DFT results

- A-La2O3, Hf_La–v_La, lowest-energy configuration for each charge state: r²SCAN (remark: the supercell may bias an open shell's anisotropy; not checked against measurements) minimum principal component of the elastic dipole tensor, charge state -3, Fermi level at the valence band maximum (positive for expansion) -1.4 eV, intermediate principal component of the defect elastic dipole in charge state -3, Fermi energy at the valence-band maximum, positive for a defect that expands the host 8.2 eV, maximum eigenvalue of the elastic dipole tensor P_ij for q = -3 and E_F = E_VBM (positive = expansive) 9.5 eV
- wurtzite GaN [P63mc], As on N's site next to P on N's site, in its lowest form at each charge: HSE (remark: not checked against measurements) minimum principal component of the elastic dipole tensor, charge state +1, Fermi level at the valence band maximum (positive for expansion) 29.3 eV, intermediate principal component of the defect elastic dipole in charge state +1, Fermi energy at the valence-band maximum, positive for a defect that expands the host 42.3 eV, maximum eigenvalue of the elastic dipole tensor P_ij for q = +1 and E_F = E_VBM (positive = expansive) 42.7 eV